{"compound": "Ga3As2P", "space_group": "I-4m2", "system": "(100) surface, 8.0 Å film", "method": "DFT-r2SCAN", "computed bandgap [eV]": 1.3}
{"compound": "anatase-type zirconia", "method": "HSE06@PBE", "computed bandgap [eV]": 5.9, "measured": "ZrO2 (monoclinic, P21/c): band gap 5.83 eV (direct)"}
{"compound": "ZrC", "system": "(001) film, about 9 Å thick, with Hf for the outermost Zr", "method": "revPBE", "computed bandgap [eV]": 0.0}
{"compound": "Bi4Sb2S9", "system": "sheet", "method": "HSE06@PBE", "computed bandgap [eV]": 1.3}